Simulation summary

Formula  Space group  Case  Method  Remark  Surface energy [J/m²]
PbN3Br  Pnma  (010) surface, 4.2 Å film  DFT-PBEsol  -  0.11
tetragonal Ga3Re (100)  P42/mnm  9.7-Å-thick slab  BEEF-vdW  doubtful: it includes the strain energy of another functional's geometry  1.52
Al6AsSb5  C2  (100) surface, 6.4 Å film  DFT (LDA)  doubtful: it includes the strain energy of another functional's geometry  0.75
tetragonal CoHf2N2 (001)  I4/mmm  5.8-Å-thick slab  DFT (LDA)  doubtful: it includes the strain energy of another functional's geometry  1.95